First-principles data

r2SCAN meta-GGA predicts that a thin (001)-oriented layer of CeSbTe (around 9 angstroms thick, outermost tellurium swapped out for sulfur) has a theoretical band gap of 0.00 eV.

HISS predicts that the (001) surface of Ta4Nb (I4/m) (11.5 Å film) has a DOS within ~0.2 eV of EF of 0.720 states/eV per atom.

MS0 gives the (001) surface of YIr4Ga6 (I-42m) (4.6 Å film) a DOS within ~0.2 eV of EF of 0.682 states/eV per atom.

DFT (PBEsol) gives a neutral Ni vacancy (site 2 of 3) in IrNi5 (C2/m) (36-atom cell) a DOS within ~0.4 eV of EF of 1.595 states/eV per atom, a spin polarisation near the Fermi level of -26.90 %, a net spin magnetic moment per cell of 18.04 Bohr magnetons and a max. atomic spin moment ms of 0.657 Bohr magnetons.

HISS predicts that an Ag4LaMg5(1 1 0) slab (P4/mmm) (9.3 Å thick film) (remark: doubtful: it includes the strain energy of another functional's geometry) has a surface energy per unit area of 0.83 J/m².

MACE-MPA-0 (machine-learned potential) gives ordered Sn1.5Si0.5C (P1) an average volume per atom of 20.0 A^3/atom.

r2SCAN meta-GGA predicts that a silicon-for-germanium substitution (Si_Ge) in CoIrGe2 (Fm-3m) (1-in-16 replacement) has a DOS within ~0.4 eV of EF of 0.310 states/eV per atom, a spin polarisation near the Fermi level of 20.79 %, a net spin magnetic moment per cell of 13.83 Bohr magnetons and a max. atomic spin moment ms of 1.536 Bohr magnetons.

HSE06 hybrid DFT gives a germanium-for-aluminum substitution (Ge_Al) in AlVSc2O6 (R3) (1-in-4 replacement) a theoretical energy gap between occupied and unoccupied states of 1.706 eV, a net spin magnetic moment per cell of 9 Bohr magnetons and a max. atomic spin moment ms of 2.254 Bohr magnetons.